amorphous SiO2 with 4.1 OH/nm², reaction O-H* + Zr(NMe2)4 → O-Zr(NMe2)3* + HNMe2 (Zr(NMe2)4 = tetrakis(dimethylamido)zirconium) at a full inhibitor layer of (dimethylamino)trimethylsilane (bound by SiMe3(NMe2) + H* → SiC3H9* + C2H7N; 2.8 per nm²), less one molecule per cell,, surface cell area 1.45 nm², p = 10 Pa / transition-state theory on optB88-vdW//r2SCAN+rVV10 (remark: not checked against measurements; from a constrained structure, not a true saddle; one patch of a glass that a learned potential made; the slab has a lower form; with estimated vibrations) / Arrhenius activation energy of the reaction from the adsorbed state (250 °C) 0.28 eV / log10 of the rate constant of the reaction from the adsorbed state in s⁻¹ (250 °C) 7.1 / log10 of the reverse rate constant in s⁻¹ (250 °C) 1.1 / log10 of the reaction probability per collision (250 °C) -2.9
amorphous Si3N4 surface with 4.3 NH2 nm⁻² and 4.3 NH nm⁻², reaction PhCOOH → C7H5O2* + H* (by O-H scission, opening one of the surface's Si-N bonds; PhCOOH = benzoic acid), surface cell area 1.16 nm², p = 10 Pa / transition-state theory on optB88-vdW//r2SCAN+rVV10 (remark: r2SCAN+rVV10 missed its lab check on sticking probabilities; its edge-sharing tetrahedra may be unusually reactive; one patch of a glass that a learned potential made; the saddle covers only part of the step; the slab has a lower form; with estimated vibrations) / Arrhenius activation energy of the reaction from the adsorbed state (250 °C) 0.57 eV / log10 of the rate constant of the reaction from the adsorbed state in s⁻¹ (250 °C) 7.3 / log10 of the reverse rate constant in s⁻¹ (250 °C) 5.9 / log10 of the forward rate per site in s⁻¹, ignoring the reverse reaction (250 °C) 4.3